Simulation summary

We ran HSE12s+SOC on the (001) CoLaC surface (space group No. 14) (11.1 Å film) (remark: doubtful) and found that its E_vac − E_CBM is 2.2 eV.

When the (001) Ca5Se4Te surface (space group No. 87) (9.0 Å film) is calculated with DFT-r2SCAN, the E_vac − E_CBM is 2.4 eV.

When the (11-20) PbMg2S3 surface (space group No. 164) (5.7 Å film) is calculated with DFT-PBEsol, the E_vac − E_CBM is 4.2 eV.

When substitutional tellurium on the sulfur site in a sheet of InGeS3 (16.7% Te) is calculated with r²SCAN+SOC (remark: doubtful), the E_vac − E_CBM is 4.6 eV.

When the (001) surface of CsTeSe3 (space group P21/c) (13.1 Å film) is calculated with DFT-r2SCAN, the E_vac − E_CBM is 3.1 eV.

When the (010) surface of FeBi2SnO6 (space group P21/c) (9.0 Å film) is calculated with DFT-PBEsol, the E_vac − E_CBM is 4.1 eV.

We ran DFT-PBEsol on the (110) surface of Ga2PBi (space group I-42d) (4.2 Å film) and found that its E_vac − E_CBM is 3.7 eV.

When a sheet of PtS2 (space group R-3m) (1 layer) is calculated with HSEsol, the E_vac − E_CBM is 4.3 eV.

We ran DFT-PBEsol on the (010) surface of La2YIn3Te6 (space group C2/m) (13.3 Å film) and found that its E_vac − E_CBM is 3.1 eV.

We ran DFT-HSE06 on the (100) Li2RbF3 surface (space group No. 139) (5.8 Å film) and found that its E_vac − E_CBM is 0.8 eV.

When the (010) surface of CaLaAgTe3 (space group P21/m) (10.8 Å film) is calculated with DFT-HSE06, the E_vac − E_CBM is 3.8 eV.

We ran DFT-r2SCAN on substitutional germanium on the gallium site in a sheet of AlGaSe3 (1 in 6) (remark: doubtful) and found that its E_vac − E_CBM is 4.8 eV.

We ran mTASK on the (001) AuAsTe surface (space group No. 12) (13.1 Å film) and found that its E_vac − E_CBM is 4.0 eV.

We ran DFT-r2SCAN on the (001) BiScO4 surface (space group No. 13) (5.3 Å film) and found that its E_vac − E_CBM is 6.1 eV.

When the (010) InCdLiSe3 surface (space group No. 8) (4.2 Å film) is calculated with DFT-r2SCAN, the E_vac − E_CBM is 3.7 eV.

When a two-dimensional (2D) nanosheet of ScSe2 is calculated with DFT (LDA), the E_vac − E_CBM is 4.6 eV.

We ran DFT-PBEsol on a (001)-oriented surface of LuVO4 (lutetium orthovanadate) (space group No. 13) (10.1 Å film) and found that its E_vac − E_CBM is 5.0 eV.

When the (100) surface of Cu3InSe4 (space group I-42m) (5.6 Å film) is calculated with DFT-HSE06, the E_vac − E_CBM is 4.1 eV.

We ran DFT (LDA) on the (010) SnPb3Se2Te2 surface (space group No. 8) (6.6 Å film) and found that its E_vac − E_CBM is 4.2 eV.

We ran DFT-r2SCAN on a two-dimensional (2D) nanosheet of Bi2Se2Te (remark: doubtful) and found that its E_vac − E_CBM is 4.5 eV.

When a sheet of PtSe2 (space group R-3m) (1 layer) is calculated with DFT-r2SCAN, the E_vac − E_CBM is 4.3 eV.

When the (100) ZnHg3Se4 surface (space group No. 121) (9.0 Å film) is calculated with GAM, the E_vac − E_CBM is 5.0 eV.

We ran DFT-r2SCAN on the (010) CuScSrTe3 surface (space group No. 11) (8.4 Å film) and found that its E_vac − E_CBM is 3.4 eV.

We ran HSE03 on the (010) Ga5PAs3Sb surface (space group No. 44) (6.1 Å film) and found that its E_vac − E_CBM is 4.7 eV.

When a two-dimensional (2D) nanosheet of Zr3Hf2Se7Te3 (space group No. 8) (2 layers) is calculated with r²SCAN+D3(BJ), the E_vac − E_CBM is 5.0 eV.

We ran DFT-r2SCAN on a (11-20) film of Rb3HCl2 (about 9 Å thick ({110} on the underlying cubic axes), with Tl for the outermost Rb) and found that its E_vac − E_CBM is 1.1 eV.

We ran DFT-HSE06 on a (001)-oriented surface of Ba2In2O5 (barium indate) (space group No. 12) (17.8 Å film) and found that its E_vac − E_CBM is 3.2 eV.

When the (010) surface of Y2Zr2O7 (space group C2/m) (14.1 Å film) is calculated with DFT (LDA), the E_vac − E_CBM is 2.4 eV.

When the (001) TaTlSe3 surface (space group No. 62) (7.4 Å film) is calculated with r²SCAN+D3(BJ)-ATM, the E_vac − E_CBM is 4.7 eV.

When the (11-20) ScLuY2O6 surface (space group No. 187) (7.2 Å film) is calculated with HSEsol+SOC, the E_vac − E_CBM is 1.4 eV.

We ran HSE03 on a (100)-oriented surface of VO2 (vanadium dioxide) (space group No. 87) (10.0 Å film) (remark: doubtful) and found that its E_vac − E_CBM is 6.1 eV.

We ran rVV10 on a two-dimensional (2D) nanosheet of CrCu2S4 (space group No. 121) (2 layers) and found that its E_vac − E_CBM is 5.3 eV.